{"formula": "tetragonal intermetallic MgPd5Al2", "sg": "I4/mmm", "xc": "GGA-PBEsol", "bulk modulus [GPa]": 154}